Simulation summary

orthorhombic tantalum tungsten silicide Ta2WSi6 in C222, orthorhombic was studied in GGA-PBEsol, where its Debye characteristic temperature from elastic data equals 552.1 K. IrNiSi2 in Pmc21 was studied in HSE06 hybrid DFT, where its Debye characteristic temperature from elastic data equals 453.4 K. tetragonal Zr2TiRh intermetallic in P4/mmm, tetragonal was studied in HSE06 hybrid DFT, where its Debye characteristic temperature from elastic data equals 331.0 K. Cs2SrSnTe4 in I-42m was studied in GGA-PBEsol, where its Debye characteristic temperature from elastic data equals 93.65 K. Within GGA-PBEsol, KHBr2 in R-3m is found to have a Debye characteristic temperature from elastic data of 83.73 K. Within HSE06 hybrid DFT, Na2In2OSe3 in C2 is found to have a Debye characteristic temperature from elastic data of 179.8 K. Within r2SCAN meta-GGA, cotunnite-type PbBr2 in Pnma, orthorhombic (at 2 GPa) is found to have a Debye characteristic temperature from elastic data of 139.5 K. Within r2SCAN meta-GGA, monoclinic Lu6As2PSb3 in C2/m, monoclinic is found to have a Debye characteristic temperature from elastic data of 275.5 K. Within GGA-PBEsol, rhombohedral tin silicide Sn3Si5 in R3m, rhombohedral is found to have a Debye characteristic temperature from elastic data of 356.9 K. cubic HfVW2 intermetallic in F-43m, cubic was studied in GGA-PBEsol, where its Debye characteristic temperature from elastic data equals 289.6 K. RbKSc2S4 in P-6m2 was studied in GGA-PBEsol, where its Debye characteristic temperature from elastic data equals 376.1 K. Within GGA-PBEsol, monoclinic tantalum platinum germanide TaPtGe in P21/m, monoclinic is found to have a Debye characteristic temperature from elastic data of 291.8 K.